First-principles data

Crystal; Case; Theory; Remark; Result
the aqueous equilibrium [Sc(H2O)7]³⁺ + F⁻ ⇌ [ScF(H2O)5]²⁺ + 2 H2O; -; ωB97M-V/SMD//B3LYP-D4 with no outer waters; "this method missed its lab check; the method's mean absolute error on like measurements is 8.1 log units"; "log10 of the association constant at 25 °C 25.5; Δ_rG⦵(25 °C) -145.5 kJ/mol"
[SnF(H2O)3]⁺(aq) + F⁻(aq) ⇌ [SnF2(H2O)](aq) + 2 H2O; -; ωB97M-V/SMD//B3LYP-D4 with no outer waters; "this method missed its lab check; the method's mean absolute error on like measurements is 8.1 log units"; "log10 of the association constant at 25 °C 19.6; Δ_rG⦵(25 °C) -112.1 kJ/mol"
reaction of [Ga(NO3)(H2O)5]²⁺ with NO3⁻ in water to give [Ga(NO3)2(H2O)4]⁺ and H2O; ligand, in any protonation state: nitrate; ωB97M-V/SMD//B3LYP-D4 with 12 explicit outer waters; "this method missed its lab check; the method's mean absolute error on like measurements is 1.8 log units"; "log10 of the association constant at 25 °C 0.4; Δ_rG⦵(25 °C) -2.3 kJ/mol"
reaction [Fe(H2O)6]²⁺(aq) + F⁻(aq) ⇌ [FeF(H2O)5]⁺(aq) + H2O; -; ωB97M-V/SMD//B3LYP-D4 with no outer waters; "this method missed its lab check; the method's mean absolute error on like measurements is 8.1 log units"; "log10 of the association constant at 25 °C 15.6; Δ_rG⦵(25 °C) -88.8 kJ/mol"
[Cu(H2O)6]²⁺ + HO2⁻ = [Cu(HO2)(H2O)4]⁺ + 2 H2O (aqueous); ligand, in any protonation state: peroxide; PBE0-D3(BJ)/SMD//B3LYP-D4 with no outer waters; "the same calculation in ωB97M-V/SMD missed its lab check; the method's mean absolute error on like measurements is 8.8 log units"; log10 of the association constant at 25 °C 17.6
aqueous equilibrium [Co(H2O)6]³⁺ + C6H5O7³⁻ ⇌ [Co(C6H5O7)(H2O)3] + 3 H2O; ligand, in any protonation state: citrate; LC-ωPBE-D3(BJ)/SMD//B3LYP-D4 with no outer waters; "the same calculation in ωB97M-V/SMD missed its lab check; the method's mean absolute error on like measurements is 8.8 log units"; log10 of the association constant at 25 °C 48.1
[Fe(NH3)5(H2O)]²⁺(aq) + NH3(aq) ⇌ [Fe(NH3)6]²⁺(aq) + H2O; -; ωB97M-V/SMD//B3LYP-D4 with 12 explicit outer waters; "this method missed its lab check; the method's mean absolute error on like measurements is 1.8 log units"; "log10 of the association constant at 25 °C 2.7; Δ_rG⦵(25 °C) -15.6 kJ/mol"
conversion of aqueous [Pb(NH3)5]²⁺ to [Pb(NH3)6]²⁺ by uptake of one NH3; -; LC-ωPBE-D3(BJ)/SMD//B3LYP-D4 with no outer waters; "the same calculation in ωB97M-V/SMD missed its lab check; the method's mean absolute error on like measurements is 8.8 log units"; log10 of the association constant at 25 °C -2.9
the aqueous equilibrium [Fe(H2O)6]³⁺ + I⁻ ⇌ [FeI(H2O)5]²⁺ + H2O; -; r2SCAN-D4/SMD//B3LYP-D4 with no outer waters; "the same calculation in ωB97M-V/SMD missed its lab check; the method's mean absolute error on like measurements is 8.8 log units"; log10 of the association constant at 25 °C 10.6
the aqueous equilibrium [Fe(H2O)6]²⁺ + H3SiO4⁻ ⇌ [Fe(H3SiO4)(H2O)5]⁺ + H2O; ligand, in any protonation state: silicate; ωB97M-V/C-PCM//B3LYP-D4 with no outer waters; the same calculation in ωB97M-V/SMD missed its lab check; log10 of the association constant at 25 °C 16.8
[Fe(H2O)6]³⁺ + C2H7NO ⇌ [Fe(C2H7NO)(H2O)5]³⁺ + H2O in water; ligand, in any protonation state: ethanolamine; PBE0-D3(BJ)/SMD//B3LYP-D4 with no outer waters; "the same calculation in ωB97M-V/SMD missed its lab check; the method's mean absolute error on like measurements is 8.8 log units"; log10 of the association constant at 25 °C 14.6
the aqueous equilibrium [Ni(H2O)6]²⁺ + SO3²⁻ ⇌ [Ni(SO3)(H2O)5] + H2O; ligand, in any protonation state: sulfite; ωB97M-V/SMD//B3LYP-D4 with no outer waters; "this method missed its lab check; the method's mean absolute error on like measurements is 8.1 log units"; "log10 of the association constant at 25 °C 16.5; Δ_rG⦵(25 °C) -94.1 kJ/mol"